First-principles data

Calculations on N4 Ti3 Zr1 in Pm-3m with r2SCAN yield a shear modulus of 184 GPa and a Young's modulus of 453 GPa.

With r2SCAN, we obtain for Ru2 Te2 Y7 in Imm2 a density of 6.04 g/cm3, an energy above the convex hull of competing phases of 2 meV atom⁻¹, a crystal binding energy relative to isolated atoms of 4.96 eV/atom and a density of states at the Fermi level of 0.52 per eV per atom.

Calculations on the (010) Ag2 Hg1 Se1 Si1 Te3 surface in Cm with r2SCAN yield a r2SCAN E_ads(CH4, molecular) of -0.12 eV.

With r2SCAN, we obtain for chlorine in an interstitial position in alpha-NbO2 in I4_1/a an effective volume of one added chlorine atom of 8.6 Å3 and a change in total magnetic moment of the cell on adding one Cl atom of 1 μ_B.

Calculations on YIrSi in Pnma with r2SCAN yield a vF (rms) of 3.85 10⁵ m/s, a plasma frequency along the a axis of 2.12 eV, a plasma energy along the b direction of 3.04 eV and a ħω_p,c of 2.70 eV.

With r2SCAN, we obtain for Cu1 Pd2 Ta1 in Pmmn a density of 13.05 g/cm3, an energy above the convex hull of competing phases of 22 meV atom⁻¹, a crystal binding energy relative to isolated atoms of 5.33 eV/atom and a density of states at the Fermi level of 0.48 per eV per atom.

Calculations on Ba3 Na1 O6 Pd1 in R-3c with r2SCAN yield a heat of formation of -2.06 eV/atom.

With PBEsol, we obtain for As2 Co1 Zr6 in P-62m a B0 of 136 GPa.

Calculations on the (001) Mg2 Zr1 surface in C2/m with r2SCAN yield a work function φ of 3.70 eV.

With r2SCAN, we obtain for F1 Hf36 in P3m1 (without spin polarization) a volume per atom of 22.0 A^3/atom.

Calculations on Ag1 Ga1 Se4 Zn2 in I-42m with r2SCAN yield a B0 of 62 GPa.

With r2SCAN, we obtain for the (10-14) Al2 C1 N1 O1 Sc1 surface in R-3m an ionization energy of 3.88 eV.

With r2SCAN, we obtain for Mg1 P2 in C2/c a calculated bandgap of 0.97 eV.

Calculations on As4 Cd2 Si1 in Pnma with r2SCAN yield a heat of formation of -0.17 eV/atom.

With r2SCAN, we obtain for the (20-1) surface of Zn3Al2S6 in C2 a surface energy of 0.60 J/m2.

Calculations on Al5 Mg3 Sr4 in P6_3/mmc with r²SCAN+rVV10 yield an equilibrium crystal shape (ECS) elongation of 1, a degree of flatness of the equilibrium particle shape of 1.04, a percentage area of the main crystallographic form in the equilibrium habit of 39 %, an average surface energy γ_avg of the Wulff particle of 0.84 J/m2, an energy of formation of a 5 nm nanocrystal of -0.053 eV/atom and a particle sphericity from the Wulff construction of 0.97.